According to HSE06, Mg on Zr's site next to Nb on Zr's site in monoclinic ZrO2 [P21/c] (charge -2, spin 1/2, about C1 symmetry, nucleus: O with 1 Nb at 2.01 Å and 2 Zr at 2.09 to 2.14 Å, 2.01 Å from the atom with the most spin) (remark: the sign means little, as η is near 1) has a ¹⁷O quadrupolar coupling constant C$_{Q}$ of -1.45 MHz and an asymmetry parameter η of 0.91.

At the HSE06 on r2SCAN geometries level, an O atom (neighbours In at 2.06 Å (which has 6 O), In at 2.06 Å (6 O), In at 2.13 Å (6 O); 3.76 Å from the defect) at interstitial H (charge -1; as H on metal; nearest metals Ga at 1.5 Å, In at 2.3 Å, Ga at 3.4 Å, Ga at 3.7 Å and Zn at 3.8 Å) in amorphous In-Ga-Zn oxide (In:Ga:Zn = 3:2:1) (remark: such values missed their lab check; a learned potential made the glass; usually not the lowest form at this charge; includes a lasting rearrangement of the glass) shows an electric quadrupole coupling constant C_Q of the O-17 nucleus of 4.68 MHz and an electric field gradient asymmetry parameter of 0.44.

At the rev-vdW-DF2 level, SiH$_{3}$ on CH$_{3}$-covered, Si-terminated NbSi$_{2}$(10$\bar{1}$2) (CH$_{3}$ coverage 7.8 nm⁻²) (slab cell with a surface area of 1.53 nm²) (remark: the surface itself rearranges; the layer rearranges into a higher form than its reference, and a lower one may exist; may include a further rebuilding of the surface) shows a net atoms-in-molecules (AIM) charge of the adsorbate of -0.45 e, a ΔΦ (after minus before adsorption) of 0.06 eV and a maximum harmonic vibrational wavenumber of the adsorbate of 2051 cm⁻¹.

At the r2SCAN+rVV10 level, the reaction N(surface) + 3 HF(g) → 3 F(surface) + NH3(g) on GaN(10$\bar{1}$0) with Ga–F and N–H capping, one per top atom, after 4.1 N per nm² have each given way to 3 F (0.99 nm² slab cell) (remark: not checked against measurements) shows a coverage-averaged reaction energy, 0 → this coverage of -1.78 eV and a mean ΔE$_{rxn}$ from 3.0 nm⁻² up to this coverage of -1.78 eV.

At the r2SCAN ΔSCF on r2SCAN+rVV10 geometries level, a surface O atom (bonded to 2 H and Al; donating an H bond to F, donating an H bond to O; 0.1 Å above the adsorbate-free surface's top heavy atom) beside reacted HF (split into F (on Al) and H (on O)) on hydroxylated (1$\bar{1}$02)-oriented α-Al$_{2}$O$_{3}$ slab with 4.1 singly coordinated and 4.1 bridging OH groups per nm² (adsorbate coverage of 0.82 per nm²) (remark: its lab check passed, but had no case like this; other products may be lower) shows a binding energy E$_{b}$ of the oxygen 1s level with respect to the vacuum level of the surface without adsorbates (calibrated to one measured line) of 538.46 eV, an oxygen 1s core-electron binding energy shift (ΔCEBE) from the same level in the substrate of 2.64 eV, an O 1s BE shift from the substrate line (initial-state part only) of 1.43 eV and a final-state contribution to the O 1s core-level shift relative to the substrate peak of 1.21 eV.

At the r2SCAN+rVV10 level, the band of the rock of CH3 bonded to C (mixed with the skeletal bend at CH bonded to two C and N; the 7th highest in wavenumber of 8 such; one mode per cell) at the reacting site after the step SiH3(NiPr2) → SiH3* + NiPr2* on bare (110)-oriented Mo (1.1 nm² per periodic cell) (remark: not checked against measurements; the product may have lower forms) shows a surface-normal component of the infrared intensity per cell of 0.9 km/mol.

According to HSE06, beryllium on the hafnium site in m-hafnia (remark: this charge state isn't settled) has an off-center displacement of Be (charge state +2) of 1.09 Å.

According to DD-PBE0 on r2SCAN+rVV10 geometries, Bi/K co-doped perovskite SrZrO$_{3}$ (1 Bi_Sr + 1 K_Sr per 8 f.u.) (energetically preferred among sampled configurations, mechanically free, P1 structure) (remark: not checked against measurements; functionals give different space groups) has a calculated band gap of 5.42 eV.

At the r2SCAN ΔSCF on r2SCAN+rVV10 geometries level, an N atom (in C8H24N4Zr; bonded to 2 C and Zr; one of 2 alike) of reacted Zr(NMe2)4 (split into C4H12F2N2Zr (with F2 from the slab, with no bond to the surface) and 2 × C2H6N (on Si)) on F-covered Si(100)-p(2×1) with all dimers doubly occupied (one F per dimer Si) (adsorbate coverage of 0.85 per nm²) (remark: not checked against measurements; other products may be lower) shows a N 1s core-level shift relative to N bonded to 2 C and Zr in gas-phase Zr(NMe2)4 of 0.28 eV, a ΔE$_{B}$(N 1s), initial-state part (vs. N bound to 2 C and Zr in gas-phase Zr(NMe2)4) of 1.30 eV and a final-state contribution to the N 1s core-level shift vs. N bonded to 2 C and Zr in gas-phase Zr(NMe2)4 of -1.02 eV.

At the PBEsol at r2SCAN's lattice level, aluminum on the silicon site next to the nitrogen vacancy in sinoite (disilicon dinitride oxide) (charge state 0, C1 symmetry) shows a length of the defect's Al-O bond of 1.686 Å.

At the RPBE//r2SCAN+rVV10 level, the reaction Si* + WF6(g) → [1 W in Si's place, with 2 F adsorbed]* + SiF4(g) at a top Si atom (originally bonded to 4 O) on a-SiO$_{2}$ with 1.4 free OH/nm² (1.45 nm² slab cell) (remark: not checked against measurements; a state may be metastable; another Si also takes a fifth neighbour, which the equation doesn't show; one patch of a glass that a learned potential made; the site is in a strained three-membered ring; the surface is metastable, as it has a lower form) shows an energy change of the conversion reaction of -1.12 eV.

According to HSE06, beryllium on the boron site next to sulfur on the nitrogen site in boron nitride [#216] (most favourable atomic arrangement for each defect charge) (remark: not checked against measurements) has a P$_{min}$ (q = 0), lowest principal value of the elastic dipole tensor P$_{ij}$ (P > 0 for expansion) of 25.0 eV, an intermediate eigenvalue of the elastic dipole tensor in charge state 0 (positive for lattice expansion) of 29.5 eV and a largest principal value of the elastic dipole tensor in charge state 0 (positive for lattice expansion) of 29.5 eV.

At the ωB97M-V/C-PCM//B3LYP-D4 level, aqueous HF$_{2}$⁻ attack on the Si-H bond of SiH$_{2}$(SiH$_{3}$)-H, a cluster model of silicon, in the presence of NH$_{4}$⁺ (with 3 extra water molecules treated explicitly, 1 mol L⁻¹ preassembled etchant, via an associative pathway) (remark: this method missed its lab check; the change with temperature is unreliable) shows a log10 of the Eyring rate constant per bond (s⁻¹) at 80 °C and 1 M preassociated etchant of -0.1.

At the r2SCAN level, an O atom (bonded to 2 In, 1 Ga and 1 Zn; 2.31 Å from the defect) at interstitial H (charge -1; as a hydroxyl; nearest metals Zn at 2.4 Å, Zn at 2.4 Å, In at 2.6 Å, In at 2.7 Å and Ga at 3.1 Å) in a-InGaZnO (In:Ga:Zn = 5:1:6) (remark: such values missed their lab check; a learned potential made the glass; it may ionize in a larger cell; metals trap two of the electrons, and in HSE06 such forms are almost never as stable as charge +1) shows an electric quadrupole coupling constant C_Q of the O-17 nucleus of -2.43 MHz and an electric field gradient asymmetry parameter of 0.79.

According to HSE06 + one-dimensional multiphonon theory, a substitutional aluminum impurity next to a substitutional indium impurity in α-germanium (total magnetic moment 1 μB for q = -1 and 0 μB for q = -2) (remark: the pair isn't bound at some charges; from an extrapolated curve; other routes probably dominate; such values missed their lab check badly, and real capture can be far faster) has a σ$_{p}$(T = 300 K) for direct multiphonon capture of a hole at a defect of charge -2 of 5.6e-16 cm², a σ$_{p}$(T = 150 K) for direct multiphonon capture of a hole at a defect of charge -2 of 3e-17 cm², a σ$_{p}$(T = 450 K) for direct multiphonon capture of a hole at a defect of charge -2 of 2.6e-15 cm², a hole trapping coefficient at 300 K via direct multiphonon emission, trap charge state -2 prior to capture of 1.1e-08 cm³/s and an E$_{a}$(σ$_{p}$) near 300 K, q = -2 before capture of 0.11 eV.

At the HSE06 on r2SCAN geometries level, an O atom (bonded to 3 Ga; 3.85 Å from the defect) at an O vacancy with one H 3.9 Å away (charge +1; as H on metal; the missing O was bonded to 3 Ga; the metals nearest to the vacant site are Ga at 1.8 Å, Ga at 2.1 Å, Ga at 2.4 Å, Ga at 2.9 Å and Ga at 3.2 Å) in a-GaZnO (Ga:Zn = 5:1) (remark: such values missed their lab check; a learned potential made the glass) shows an electric quadrupole coupling constant C_Q of the O-17 nucleus of 5.45 MHz.

At the PBEsol on HSE06 geometries level, interstitial H (charge +1; 1.4 Å into the amorphous SiO2 from the interface at the Si face (0001) of 4H-SiC; nearest its centre are H at 0.0 Å, N at 1.0 Å and O at 1.9 Å) in a stack of nitrided SiO$_{2}$ on the (0001) and (000-1) faces of 4H-SiC (remark: atoms' shifts narrowly missed their lab check; one small model of the interface) shows a defect-induced initial-state N 1s core-level shift for one atom 1.0 Å from the defect center of 2.38 eV, a defect-induced initial-state O 1s core-level shift for one atom 1.9 Å from the defect center of 0.86 eV, an initial-state Si 2p core-level shift (CLS) in binding energy due to the defect for a single atom at 2.4 Å from its centre (3rd highest in value of 3 inequivalent sites there) of 0.91 eV, a defect-induced Si 2p core-level binding energy shift (initial-state approximation, single atom at 2.4 Å from the defect centre, 2nd highest in value of 3 groups there) of 0.98 eV, a defect-induced initial-state Si 2p binding-energy shift for one atom 2.4 Å from the defect center (highest value among 3 site types at that distance) of 1.05 eV and a defect-induced initial-state C 1s core-level shift for one atom 2.7 Å from the defect center of 0.61 eV.

According to G0W0@ωB97X-D3(BJ)//ωB97X-D3(BJ), gaseous MgCl(SMe) (name: chloro(methanethiolato)magnesium) (remark: not checked against measurements) has an ionisation energy of occupied level 8, counted from the highest, degenerate levels grouped of 24.0 eV and an ionisation energy of occupied level 9, counted from the highest, degenerate levels grouped of 24.1 eV.

At the rev-vdW-DF2 level, an ordered monolayer of the thiol C6H6S (R-SH → RS* + ½ H2, R = phenyl) on bare NiAl(110) (3.46 molecules per nm², 2 per cell) shows a mean number of adsorbate–substrate bonds of 3 per molecule, a mean bond length between adsorbate S and surface Ni of 2.27 Å and a mean bond length between adsorbate S and surface Al of 2.59 Å.

At the r2SCAN+rVV10//rev-vdW-DF2 level, the reaction [CH3][N]1[SiH]2[N]([CH3])[C]12[CH3]* → cyclo[C(CH3)N(CH3)SiHN(CH3)]* on Ni(111) (remark: not checked against measurements) shows a reaction energy E$_{rxn}$, non-interacting separate adsorbates of 0.62 eV.

According to ωB97M-V/SMD//B3LYP-D4, the fourth intermediate in the aqueous oxidation of the Ge-Si bond of Ge(OH)3-SiH3 (a cluster model of SiGe) by peracetic acid with HF (3 further explicit waters, etchant at 1 mol/L, its parts already together, multistep oxidation; at this point: with the bond broken and nothing in its place) has an IAO charge on the central Ge atom of 0.85 e and a leaving-silicon IAO charge of 1.09 e.

At the ωB97M-V//ωB97X-D3(BJ) level, the gas-phase dissociation Si(NMe2)3(OMe)⁺ → Si(NMe2)2(OMe) + NMe2⁺ (rearranged) (remark: not checked against measurements) shows a dissociation energy at 0 K of 2.83 eV.

At the r2SCAN level, a free-standing 1.24 nm thick (111) film of titanium disilicide [#70] (axes labelled so that a is shortest and c longest, 20-layer slab, both surfaces Si-terminated, cut plane 0.28 Å above the next Si layer, 4.4 O atoms/nm² in an ordered overlayer on the upper surface) (remark: partly reconstructed from the ideal cut) shows an adsorption height of O relative to the highest film atom of 1.06 Å and a minimum distance between adsorbed O and its nearest Si neighbor of 1.68 Å.

At the HSE06 level, yttrium on the silicon site in alpha-silicon nitride (Wyckoff position 6c, coordinated by 4 N at an average distance of 1.74 Å) (remark: a charge may not be stable; the carriers may be the host's own; not checked against measurements) shows a lowest value of q among the stable charge states of -5 e.